Calculated properties

dried amorphous SiO2, with strained, exposed Si and 1.4 free OH per nm², C atom (bonded to H, 2 C and Mg; C-C 1.42 Å, C-Mg 2.33 Å; one of 5 alike) of intact adsorbed MgCp2, coverage 0.69 per nm² | HSE06 ΔSCF on r2SCAN+rVV10 geometries (remark: not checked against measurements; one small patch, and a learned potential made the glass; the surface is metastable, as it has a lower form; partly dissociated, with a bond stretched by over 18%; at best metastable, as a reacted form is lower) | C 1s core-level shift with respect to C bound to H, 2 C and Mg in gas-phase magnesocene: 0.34 eV
beta-Si3N4 (0001) (clean surface), C atom (in C10H29N5Ta; bonded to 2 H and N, and to Si of the surface) of reacted Ta(NMe2)5 (split into C8H23N4Ta (on N and Si), H (on N) and C2H6N (on Si)), adsorbed at an areal density of 0.67/nm² | r2SCAN ΔSCF on r2SCAN+rVV10 geometries (remark: not checked against measurements; the surface is metastable, as it has a lower form; other products may be lower) | C 1s binding energy shift with respect to C bonded to 3 H and N in gaseous pentakis(dimethylamido)tantalum: -0.42 eV | initial-state part of the C 1s shift (relative to C bonded to 3 H and N in gaseous Ta(NMe2)5): 1.16 eV | final-state (screening) part of the C 1s shift (relative to C bonded to 3 H and N in gaseous Ta(NMe2)5): -1.58 eV
Ru(0001), with a quarter layer of O in hcp hollows (2×2), C atom (bonded to 2 H and 2 C) of intact adsorbed Si(nPr)(OMe)3, coverage 0.57 per nm² | PBEsol ΔSCF on r2SCAN+rVV10 geometries (remark: not checked against measurements) | core-level C 1s binding-energy shift (relative to C bonded to 2 H and 2 C in gaseous Si(nPr)(OMe)3, after adding the adsorbate-free surface's work function): -0.76 eV
cubic diamond (C), defect pair of interstitial carbon and a substitutional sulfur atom (C_i–S_C), charge +2, atom: C with 3 C at 1.31 to 1.50 Å and 1 S at 1.73 Å, part of the defect | PBEsol ΔSCF on r2SCAN geometries (remark: such values missed their lab check; one k-point can split like atoms by about 0.3 eV) | C 1s core-level shift relative to the perfect crystal: 0.31 eV